Calculated properties

At the RPBE//rev-vdW-DF2 level, the reaction Ir(CH2CHCH2)3* + O* → Ir(CH2CHCH2)2(CH2CHCH)* + OH* on Ir(111) precovered with 7.4 O per nm² (1.61 nm² cell) (remark: the barrier may be far too high, as the path may not begin at the reactant's lowest pose) shows a transition-state energy relative to the separately adsorbed reactants of 1.70 eV.